Computed values

[PBEsol] rhombohedral AlGaO3 (aluminum gallium oxide) (R-3, No. 148): harmonic mean of the directional hole effective masses = 1.610 m_e
[WC] orthorhombic La2Ti2O7 (lanthanum titanium oxide) (Cmc21, No. 36), -3.6% strain applied along the [010] axis: harmonic mean of the directional hole effective masses = 1.959 m_e
[WC] orthorhombic BaO3Ti (remark: doubtful): harmonic mean of the directional hole effective masses = 1.347 m_e
[LDA] Ge8SSe7 (Cm), +1.6% biaxial strain in the (001) plane (remark: doubtful): harmonic mean of the directional hole effective masses = 0.398 m_e
[LAK] ScAlO3 (Cm), -2.4% uniaxial strain along [100] (remark: doubtful): harmonic mean of the directional hole effective masses = 1.570 m_e
[PBE] rhombohedral Y2Sc4InN7 (yttrium scandium indium nitride) (R3m, No. 160): harmonic mean of the directional hole effective masses = 0.649 m_e
[PBEsol] tetragonal CuHfLi2NaSe4 (P-42m, No. 111) (remark: doubtful): harmonic mean of the directional hole effective masses = 1.305 m_e
[PBEsol] trigonal ScYN2 (scandium yttrium nitride) (P3m1, No. 156), lattice fixed to that of ScInN2: harmonic mean of the directional hole effective masses = 2.135 m_e
[GLLB-SC] trigonal InAlP2 (indium aluminum phosphide) (P3m1, No. 156), +3% strain applied along the [1-100] axis: harmonic mean of the directional hole effective masses = 0.330 m_e
[PBE] trigonal K3LiCr2O8 (potassium lithium chromium oxide) (P-3m1, No. 164) (remark: doubtful): harmonic mean of the directional hole effective masses = 2.707 m_e
[PBEsol] monoclinic O4SiTi (P2, No. 3), strained +1.5% in shear between [100] and [001] (remark: doubtful): harmonic mean of the directional hole effective masses = 2.245 m_e
[PBE] monoclinic GeIn2O7Si (Cm, No. 8), -0.8% strain applied along the [001] axis (remark: doubtful): harmonic mean of the directional hole effective masses = 2.352 m_e
[PBE] tetragonal Cu2SrO2 (copper strontium oxide) (I41/amd, No. 141) (remark: doubtful): harmonic mean of the directional hole effective masses = 0.789 m_e
[r2SCAN+rVV10] cubic HfKLaO6Ti (F-43m, No. 216), at 3 gigapascals (remark: doubtful): harmonic mean of the directional hole effective masses = 1.298 m_e
[PBEsol] NaI (Fm-3m), +0.5% biaxial strain in the (111) plane: harmonic mean of the directional hole effective masses = 0.742 m_e, strain energy = 0.125 meV per atom, direction-averaged in-plane stress σip (positive for tension) = 0.131 GPa
[PBEsol] tetragonal Sr4Ti3O10 (strontium titanium oxide) (I4/mmm, No. 139), +1.6% strain applied along the [100] axis (remark: doubtful): harmonic mean of the directional hole effective masses = 1.488 m_e